Computed values

crystal; symmetry; method; E_form [eV/atom]
triclinic C₁₆H₂₀AuN₄NaO₄S₆; P1̄; r2SCAN+rVV10; -0.21
Ba2CaSnSe4; P2/m; r2SCAN+rVV10; -1.84
Co3Cu2Al8; Cmmm; r2SCAN meta-GGA; -0.32
orthorhombic La₄AsP₂; Cmcm; r2SCAN+rVV10; -1.54
monoclinic KBSe₄; C2/c; r2SCAN+rVV10; -0.51
tetragonal TiTaN₂; P4/mmm; r2SCAN meta-GGA; -1.50
monoclinic Zn₂ScO₂(PO₄); C2/c; r2SCAN meta-GGA; -2.48
monoclinic Y₂Rh₂Cu; C2/c; r2SCAN meta-GGA; -0.65
Y4AgZn3; P4/mmm; r2SCAN meta-GGA; -0.37
HfTiAs2; P-6m2; r2SCAN meta-GGA; -1.10
orthorhombic CsKZnH₄; Cmcm; r2SCAN meta-GGA; -0.28
tetragonal YNiPdSi₂; I4̄m2; r2SCAN meta-GGA; -0.89
orthorhombic La₃Ag₄Sn₄; Immm; r2SCAN meta-GGA; -0.65
tetragonal Ti₄VRh₃; I4/mmm; r2SCAN meta-GGA; -0.68
Lu(BH4)3; Fm-3c; r2SCAN meta-GGA; -0.32
hexagonal ThPdIn; P6̄2m; r2SCAN meta-GGA; -0.81
monoclinic Sc₂CuSi₂; C2/m; r2SCAN meta-GGA; -0.74
tetragonal Ga₄BiSb₂Te; I4̄2m; r2SCAN+rVV10; -0.09
monoclinic K₂Cu₂HgBr₆; C2/m; r2SCAN+rVV10; -0.95
hexagonal ScMgPd; P6̄2m; r2SCAN meta-GGA; -0.61
tetragonal RaLa₂PtO₅; P4/mbm; r2SCAN meta-GGA; -2.88
monoclinic BiMn₂GaS₆; P2₁/m; r2SCAN meta-GGA; -0.73
monoclinic La₄MgCo; C2/c; r2SCAN meta-GGA; -0.02
hexagonal Na₃Y₃(BO₃)₄; P6₃mc; r2SCAN meta-GGA; -2.99
rhombohedral TlPu₃Br₈; R3̄m; r2SCAN+rVV10; -1.68
trigonal NaTlInCl₆; P3̄1c; r2SCAN+rVV10; -1.41
monoclinic Ag₅Mn₂Cl₁₂; C2/m; r2SCAN+U; -0.88
monoclinic K₃YBi₂S₆; C2/m; r2SCAN+rVV10; -1.37
hexagonal Pd₆InTe₂; P6̄2m; r2SCAN meta-GGA; -0.35
orthorhombic Pa₃NpN₇; Cmcm; r2SCAN meta-GGA; -1.82
BiMgCoO5; P21/c; r2SCAN+U; -1.49
orthorhombic Ba₃AuAl₄; Pmmn; r2SCAN meta-GGA; -0.39